Formula & Case & Functional & Remark & Integrated s spin density within the atom's PAW sphere [electrons] & p contribution to the atom's net spin in its projector augmented-wave (PAW) sphere [electrons] & l = 2 spin population in the atom's PAW augmentation sphere [electrons] \\
\hline
InGaZnO4 quenched into the amorphous state at 3 K ps⁻¹ & In atom (neighbours O at 2.16, 2.20, 2.22, 2.23, 2.39 and 2.42 Å; nearest metal Ga at 3.15 Å; 2.05 Å from the defect) at an O vacancy (charge +1; the missing O was bonded to 1 In, 1 Ga and 1 Zn; nearest metals Ga at 1.9 Å, In at 2.1 Å, Zn at 2.2 Å, Ga at 3.6 Å and Ga at 3.7 Å) & LAK on r2SCAN geometries & a learned potential made the glass; this form is never the stable one in HSE06 & 0.007 & 0.005 & 0.004 \\